CuFeBr4 (I-4) by r2SCAN+U+rVV10 → Bader partial charge averaged over Cu sites 0.61 e, Bader partial charge averaged over Fe sites 1.37 e, Bader partial charge averaged over Br sites -0.50 e
Fr2TcCl6 (Fm-3m, cubic) by r2SCAN+rVV10 → Bader partial charge averaged over Fr sites 0.89 e, Bader partial charge averaged over Tc sites 1.72 e, Bader partial charge averaged over Cl sites -0.58 e
CrMnP2 (Pmn2_1, orthorhombic) by DFT-r2SCAN → Bader partial charge averaged over Cr sites 1.01 e, Bader partial charge averaged over Mn sites 0.89 e, Bader partial charge averaged over P sites -0.95 e
SrIr2Al9 (P6/mmm, hexagonal) by DFT-r2SCAN → Bader partial charge averaged over Sr sites 1.40 e, Bader partial charge averaged over Ir sites -5.78 e, Bader partial charge averaged over Al sites 1.13 e